Simulation summary

[r2SCAN] Ruddlesden-Popper Ba2SnO4 (I4/mmm): length of lattice vector a = 4.159 Å, cell parameter along the c axis = 13.31 Å, mass density = 6.598 g/cm3, mean distance to the closest neighbouring atom = 2.235 Å, shortest bond length from O to its first coordination sphere = 2.066 Å, distance from O to its farthest first-shell neighbor = 2.079 Å; vs experiment: a = 4.13, c = 13.27 Å; Ba2SnO4 (I4/mmm): density = 6.4 g/cm³ (nanostructure, experimental, nanocrystalline powder, hydrostatic in toluene)
[r²SCAN+rVV10] Ti3Mo3Au2 (R32): formation energy = -0.20 eV/atom
[PBEsol] CsGaCl3 (P-1) (remark: doubtful): length of lattice vector a = 6.190 Å, mean nearest-neighbor distance d_NN(Cl) = 2.243 Å
[PBEsol] HgZn4SeTe4 (R3m): volume = 28.0 Å³/atom
[LDA] Ba3SSe2 (Immm): directionally averaged hole effective mass (harmonic mean) = 0.445 m_e
[rigid-ion Morse (force field)] Mg2ZrTi3O10 (Cm): polycrystalline shear modulus in the Voigt-Reuss-Hill approximation = 72.17 GPa, Hill-averaged Young's modulus = 188.6 GPa, maximum zone-centre phonon frequency ω_max of the modelled cell = 1102 cm^-1, energy relative to the composition-weighted average of MgTi2O5 and MgZr2O5 in their Cmcm forms = 32.70 meV per atom, ν_H = 0.307, polycrystalline longitudinal sound velocity = 8.287 km/s
[PET-MAD-S 1.6 (machine-learned potential)] CsCdBi (P4/nmm): incompressibility = 16 GPa
[EAM (force field)] NiCu3Ag2 (P-3m1), [0001] axis strained by +2%, remaining dimensions unchanged (remark: without LO-TO splitting): highest phonon wavenumber at q = 0 (without LO–TO splitting) = 246 cm^-1
[r2SCAN] BeHgS2 (R3m): volume = 19.7 Å³/atom
[PET-MAD-S 1.6 (machine-learned potential)] TaNbCN (P-3m1): formation energy = -0.71 eV/atom
[SevenNet-l3i5+D3(BJ) (machine-learned potential)] SrPtAs2O8 (C2/m): polycrystalline shear modulus in the Voigt-Reuss-Hill approximation = 33.57 GPa, Hill-averaged Young's modulus = 85.91 GPa, ν_H = 0.280, polycrystalline longitudinal sound velocity = 4.428 km/s, polycrystalline shear wave velocity = 2.449 km/s, Debye temperature from elastic constants = 338.2 K
[HSE06] Pb5CdS6 (C2/m): calculated band gap = 1.34 eV
[r2SCAN] Cu2ZnSiSSe3 (Cm), +1.6% biaxial strain in the (001) plane, other dimensions held: E_strain = 5.180 meV per atom, average in-plane stress (tensile positive) = 2.460 GPa
[PET-OMat-S (machine-learned potential)] Nb2In (I4/mmm): incompressibility = 126 GPa
[PBEsol] TiMo2 (Cmcm) (remark: without LO-TO splitting): highest phonon wavenumber at q = 0 (without LO–TO splitting) = 286 cm^-1
[PBEsol] Cs2CdH4 (I4/mmm): formation energy = -0.15 eV/atom